GdMoC2 [Pnma]
functional: r²SCAN
modulus of elasticity in shear: 103 GPa
Young's modulus (Y): 264 GPa

Au2Ga2Bi [P63/mmc]
functional: r²SCAN
modulus of elasticity in shear: 16 GPa
Young's modulus (Y): 46 GPa

NaSbF6 [Fm-3m]
functional: r²SCAN
modulus of elasticity in shear: 11 GPa
Young's modulus (Y): 28 GPa

Sc4Zr3O12 (scandium zirconate) [R3]
functional: GGA-PBE
modulus of elasticity in shear: 73 GPa
Young's modulus (Y): 193 GPa

TlUO3 [Pm-3m]
functional: r²SCAN
modulus of elasticity in shear: 64 GPa
Young's modulus (Y): 169 GPa

LiOH·H2O [C2/m]
functional: r²SCAN
modulus of elasticity in shear: 16.8 GPa
Young's modulus (Y): 44 GPa

YNi4B [P6/mmm]
functional: r²SCAN
modulus of elasticity in shear: 84 GPa
Young's modulus (Y): 216 GPa

LiNbTeO6 [R3]
functional: r²SCAN
modulus of elasticity in shear: 103 GPa
Young's modulus (Y): 240 GPa

cubic CsGeBr3 [Pm-3m]
functional: r2SCAN+rVV10
modulus of elasticity in shear: 16 GPa
Young's modulus (Y): 41 GPa

Pt2CuZn [P4/mmm]
functional: r²SCAN
modulus of elasticity in shear: 65.9 GPa
Young's modulus (Y): 178 GPa

RbBeP [Pnma]
functional: r2SCAN+rVV10
modulus of elasticity in shear: 17 GPa
Young's modulus (Y): 43 GPa

W2NiBeSi2 [Cmcm]
functional: r²SCAN
modulus of elasticity in shear: 161.1 GPa
Young's modulus (Y): 403 GPa

Na2Si5B50O18 [P1]
functional: r2SCAN+rVV10
modulus of elasticity in shear: 78 GPa
Young's modulus (Y): 193 GPa

Ho5O5Br3Cl2 [P4/nmm]
functional: r2SCAN+rVV10
modulus of elasticity in shear: 34 GPa
Young's modulus (Y): 83 GPa

MoIr2Zn [P-6m2], treated as non-magnetic
functional: GGA-PBE
modulus of elasticity in shear: 126 GPa
Young's modulus (Y): 322 GPa

VSbO4 [I41md]
functional: r2SCAN+U
modulus of elasticity in shear: 109 GPa
Young's modulus (Y): 281 GPa

CaAgP [P-62m]
functional: r²SCAN
modulus of elasticity in shear: 45 GPa
Young's modulus (Y): 112 GPa

CoSnSb [Pmn21]
functional: r²SCAN
modulus of elasticity in shear: 46 GPa
Young's modulus (Y): 119 GPa

Pt2PdSi [Pnma]
functional: GGA-PBE
modulus of elasticity in shear: 40.8 GPa
Young's modulus (Y): 114 GPa

beta-stannous fluoride [P212121]
functional: r2SCAN+rVV10
modulus of elasticity in shear: 12 GPa
Young's modulus (Y): 30 GPa
experiment: SnF2 (monoclinic, C2/c): shear modulus 12.06 GPa (single crystal, 293 K, Hill average of single-crystal constants, ultrasonic pulse)

RbAuO3 [Pm-3m], treated as non-magnetic
functional: r²SCAN
modulus of elasticity in shear: 63 GPa
Young's modulus (Y): 160 GPa

WMoPt2 [Pmm2], treated as non-magnetic
functional: r²SCAN
modulus of elasticity in shear: 155 GPa
Young's modulus (Y): 399 GPa

Ti4Be3Si3 [P21/m]
functional: r²SCAN
modulus of elasticity in shear: 84 GPa
Young's modulus (Y): 211 GPa

Ba3Tb2O5I2 [P42/mnm]
functional: r2SCAN+rVV10
modulus of elasticity in shear: 30 GPa
Young's modulus (Y): 74 GPa